Calculated properties

r2SCAN run on GaIn₄AlTe₃Se₃, two-dimensional crystal, biaxially strained in plane by +1.5% finished: me* = 0.16 m0
r2SCAN run on RbCsClI (P4mm, #99), -3.6% equibiaxial strain in (001), other strain components zero finished: me* = 0.38 m0
r2SCAN run on KCsGe₂Br₆ (Pm, #6), -3% [100] uniaxial strain, lateral dimensions fixed finished: me* = 0.54 m0
PBE run on Sn₃HfO₈ (Pmm2, #25), same cell size and shape as HfZr₃O₈ finished: me* = 0.22 m0
r2SCAN run on Sn₂LaKO₆ (Fm-3m, #225) finished: me* = 0.23 m0
r²SCAN+rVV10 run on ZnMgNBr (R3m, #160), at p = 1 GPa finished: me* = 0.18 m0
PBEsol run on ZrSrO₃ (Amm2, #38) finished: me* = 0.57 m0
PBE run on CdHgS₂ (Cm, #8) (remark: doubtful: the gap is so narrow that the bands may be inverted) finished: me* = 0.04 m0
PBE+D3 run on LaAgO₂ (R-3m, #166) finished: me* = 0.36 m0
r2SCAN run on InBN₂ (R3m, #160), at p = 5 GPa finished: me* = 0.21 m0
LDA run on tetragonal VLaO₄, +2% equibiaxial strain in (100) finished: me* = 1.07 m0
optB88-vdW run on Zr₂SrBaO₆ (Amm2, #38) finished: me* = 0.59 m0
LDA run on colquiriite AlCaLiF₆, -1.5% equibiaxial strain in (0001) finished: me* = 0.57 m0
PBEsol run on cubic CdF₂ finished: me* = 0.37 m0; vs lab value: electron mass = 0.4 m_e
PBE run on Cs4BiTaCl12 (R-3m), +1% biaxial strain in the (0001) plane, other dimensions held (remark: doubtful: the result may have an error that comes from the set-up or the analysis) finished: me* = 5.25 m0
PBEsol run on NbTaO₅ (P2₁/m, #11), +1.6% equibiaxial strain in (001) finished: me* = 0.67 m0
optB88-vdW run on 2H-WSSe (P6₃mc, #186), +2% equibiaxial strain in (0001), other strain components zero finished: me* = 0.50 m0
PBE run on Li3PS2Se2 (Fmm2) finished: me* = 0.65 m0
revPBE+SOC run on WMgSr₂O₆ (I4/m, #87) (remark: doubtful) finished: me* = 1.36 m0
r²SCAN+rVV10 run on SnGeSeTe (Pm, #6) finished: me* = 0.26 m0
LDA run on 21R-SiC (R3m), +1.5% biaxial strain in the (11-20) plane, other dimensions held finished: me* = 0.52 m0; vs lab value: unstrained SiC (6H, P63mc): electron mass = 0.61 m_e
SCAN run on SnSi₆Ge₇ (R3, #146), +0.8% equibiaxial strain in (0001) finished: me* = 0.14 m0
PBEsol run on GaSc2BN4 (Pm) finished: me* = 0.79 m0
PBEsol run on Al₄PSb₃ (Pmm2, #25), +2% equibiaxial strain in (001) finished: me* = 0.19 m0